## Al(NEt2)3 adsorbed on hydroxylated α-Al2O3(0001), with 15.3 bridging OH per nm², coverage 0.73 per nm², intact
r²SCAN+rVV10 results
remark: a bond of the surface opens
shortest interfacial Al-O bond, adsorbate Al to substrate O: 1.91 Å
shortest O-H···N hydrogen bond length, from surface H to acceptor N: 1.81 Å
largest Al-N bond length change, adsorbed minus free molecule: 0.116 Å
largest C-N bond length change, adsorbed minus free molecule: 0.024 Å
largest change in C–C bond distance upon adsorption: 0.010 Å